the reaction Ru(EtCp)(dmpd)* + H* → Ru(dmpd)* + EtCpH* on Ru(0001) precovered with 5.0 H per nm², 1.59 nm² cell, EtCpH: 1-ethylcyclopentadiene, dmpd: 2,4-dimethylpentadienyl; rev-vdW-DF2 (remark: this method missed its lab check on clean surfaces' barriers; the search may have missed a lower arrangement of the layer; the path may rise further; only an estimate, as no saddle converged); reaction barrier referenced to the separately adsorbed reactants: 1.14 eV
the reaction Mo(PhEt)2* + O* → Mo(PhEt)* + cyclo[C(CH2CH3)(O)CHCHCHCHCH]* on Mo(321), PhEt: ethylbenzene; r2SCAN+rVV10//rev-vdW-DF2 (remark: the same calculation in rev-vdW-DF2 missed its lab check; close to its periodic image, so may depend on the cell's size; the saddle is only one stage's, and another may be higher; DFT didn't follow the whole path); reaction barrier referenced to the separately adsorbed reactants: 2.44 eV
the reaction Al(CH3)3* + RhF6* → Al(CH3)3F* + RhF5* on Rh(111); RPBE//rev-vdW-DF2 (remark: a lower minimum lies just before the saddle; only an estimate, as no saddle converged; further bonds break past the saddle); reaction barrier referenced to the separately adsorbed reactants: 0.27 eV